Computed values

compound  symmetry  case  method  remark  result
wurtzite AlN  P63mc  Hf on Al's site next to a vacancy of N, charge 0, spin 1, about Cs symmetry, nucleus: N with 4 Al at 1.87 to 1.92 Å, 3.63 Å from the atom with the most spin, mean of 2 alike  PBEsol on HSE06 geometries  -  a$_{iso}$(¹⁴N) 8.54 MHz; nitrogen-14 anisotropic hyperfine parameter (A∥ − a)/2 1.19 MHz; e²Qq/h (¹⁴N) -0.14 MHz; spin density integrated over the atom's Voronoi cell 0.054 electrons
h-boron nitride  P6$_{3}$/mmc  $\mathrm{N_{B}}$–$\mathrm{V_{B}}$ center, at the measured lattice, charge 0, spin 1/2, about Cs symmetry, nucleus: N with 3 B at 1.44 to 1.49 Å, 2.46 Å from the atom with the most spin  HSE  -  a$_{iso}$(¹⁴N) 9.32 MHz; nitrogen-14 anisotropic hyperfine parameter (A∥ − a)/2 1.47 MHz; spin density integrated over the atom's Voronoi cell 0.023 electrons; s-orbital spin population in the atom's PAW sphere 0.003 electrons; net p-electron spin within the atom's projector augmented-wave sphere 0.017 electrons
β-silicon nitride  -  $\mathrm{Mg_{Si}}$–$\mathrm{Ti_{Si}}$ center, charge -1, spin 1/2, about C1 symmetry, nucleus: N with 3 Si at 1.73 to 1.77 Å, 2.85 Å from the atom with the most spin  PBEsol on HSE06 geometries  -  a$_{iso}$(¹⁴N) 3.72 MHz; nitrogen-14 anisotropic hyperfine parameter (A∥ − a)/2 4.87 MHz; e²Qq/h (¹⁴N) -1.36 MHz; spin density integrated over the atom's Voronoi cell 0.092 electrons
wurtzite gallium nitride  P6$_{3}$mc  $\mathrm{F_{N}}$–$\mathrm{In_{Ga}}$ center, charge +1, spin 1/2, about Cs symmetry, nucleus: N with 3 Ga at 1.92 Å and 1 In at 2.12 Å, 2.12 Å from the atom with the most spin  PBEsol on HSE06 geometries  this charge is never the stable one  a$_{iso}$(¹⁴N) 22.9 MHz; nitrogen-14 anisotropic hyperfine parameter (A∥ − a)/2 3.64 MHz; e²Qq/h (¹⁴N) -0.25 MHz; spin density integrated over the atom's Voronoi cell 0.078 electrons